crystal	space group	case	method	remark	highest zone-center phonon frequency [cm-1]
spinel MgO4Ti2	-	+2% axial strain in the [001] direction	DFT (PBEsol)	without LO-TO splitting	640
orthorhombic NiGe	Pnma	-	HSE06 hybrid DFT	without LO-TO splitting	277